First-principles data

TiAg4Al intermetallic (Cmmm, orthorhombic) by EAM (force field) → highest zone-centre vibration of the computed cell 218.6 cm⁻¹
MgCd7Ga intermetallic (Fmm2, orthorhombic) by SevenNet-l3i5 (machine-learned potential) → highest zone-centre vibration of the computed cell 154.1 cm⁻¹, energy of mixing from MgCd8 and MgGa8 in the I4/mmm structure 12.91 meV/atom
ordered CuI0.75Cl0.25 (P-43m, cubic) by LDA → highest zone-centre vibration of the computed cell 230.1 cm⁻¹, energy of mixing from CuI and CuCl in the F-43m structure 24.75 meV/atom
BaCaMg4Bi4 intermetallic (Cmmm, orthorhombic) by PET-OMAD-S (machine-learned potential) → highest zone-centre vibration of the computed cell 271.5 cm⁻¹
Rb2Tl4TaNbSe8 (P-42m, tetragonal) by PET-OMat-S (machine-learned potential) → highest zone-centre vibration of the computed cell 307.1 cm⁻¹
Sr2CaV2O8 (Cm) by PET-OMat-S (machine-learned potential) → highest zone-centre vibration of the computed cell 872.5 cm⁻¹, energy of mixing from Ca3V2O8 and Sr3V2O8 in the C2/m structure 5.630 meV/atom
strontium magnesium vanadium oxide Sr2MgV2O8 (R-3m, rhombohedral) by PET-OMat-S (machine-learned potential) → highest zone-centre vibration of the computed cell 979.8 cm⁻¹
Zr8CrFe2Pt (C222) by MACE-MPA-0 (machine-learned potential) → highest zone-centre vibration of the computed cell 192.5 cm⁻¹, energy of mixing from Zr8Fe3Pt and Zr8Cr3Pt in the C222 structure 9.904 meV/atom
Li3PTe4 (Pmn21) by GGA-PBEsol → highest zone-centre vibration of the computed cell 390.1 cm⁻¹
Ta4Nb3WIr2 intermetallic (Amm2, orthorhombic) by MACE-MPA-0 (machine-learned potential) → highest zone-centre vibration of the computed cell 231.8 cm⁻¹, energy of mixing from Ta2W2Ir and Ta2Nb2Ir in the I4/mmm structure -7.956 meV/atom
Ag4Cu2AsPSe8 (C2, monoclinic) by PET-OMat-S+D3(BJ) (machine-learned potential) → highest zone-centre vibration of the computed cell 354.4 cm⁻¹, energy of mixing from Ag2CuPSe4 and Ag2CuAsSe4 in the I-4 structure 2.237 meV/atom
GeN3Br (P21/m, monoclinic) by r²SCAN → highest zone-centre vibration of the computed cell 2268 cm⁻¹
TiVMo2Pd2 (Imma) by SevenNet-0 (machine-learned potential) → highest zone-centre vibration of the computed cell 230.0 cm⁻¹, energy of mixing from VMoPd and TiMoPd in the P4/nmm structure -13.11 meV/atom
Ca3RuFe2O9 (P-3m1) by SevenNet-0 (machine-learned potential) → highest zone-centre vibration of the computed cell 727.6 cm⁻¹
lutetium iridium telluride Lu6IrTe2 (P-62m, hexagonal) by MACE-MPA-0 (machine-learned potential) → highest zone-centre vibration of the computed cell 129.7 cm⁻¹
NaLi3C2O6 (P-3m1, trigonal) by SevenNet-l3i5+D3(BJ) (machine-learned potential) → highest zone-centre vibration of the computed cell 1451 cm⁻¹
lithium silver oxide Li3AgO4 (Pmmm, orthorhombic) by SevenNet-l3i5 (machine-learned potential) → highest zone-centre vibration of the computed cell 877.7 cm⁻¹
barium gallium iron selenide Ba8GaFe3Se4 (Cm, monoclinic) by SevenNet-l3i5 (machine-learned potential) (remark: doubtful: it relaxed to a cell whose proportions differ from the given one's by over 8%) → highest zone-centre vibration of the computed cell 385.4 cm⁻¹
Ta6WCo5 intermetallic (Immm, orthorhombic) by EAM (force field) (remark: not the ground state) → highest zone-centre vibration of the computed cell 234.2 cm⁻¹
Pt4TiSi3 (Cmm2) by PET-OMat-S (machine-learned potential) → highest zone-centre vibration of the computed cell 326.2 cm⁻¹
Ru3OsP2O10 (C2/m, monoclinic) by MACE-MPA-0 (machine-learned potential) → highest zone-centre vibration of the computed cell 904.1 cm⁻¹, energy of mixing from Os2PO5 and Ru2PO5 in the I41/amd structure -3.988 meV/atom
Pb4Mg2Ge2SeS7 (Fmm2, orthorhombic) by PET-OMat-S (machine-learned potential) → highest zone-centre vibration of the computed cell 249.9 cm⁻¹
Zr4TiPt intermetallic (Amm2, orthorhombic) by EAM (force field) (remark: doubtful: it relaxed to a cell whose proportions differ from the given one's by over 8%) → highest zone-centre vibration of the computed cell 226.7 cm⁻¹, energy of mixing from Ti5Pt and Zr5Pt in the Cmmm structure -51.56 meV/atom
YAsO4 (P6222, hexagonal) by MACE-MPA-0 (machine-learned potential) → highest zone-centre vibration of the computed cell 913.4 cm⁻¹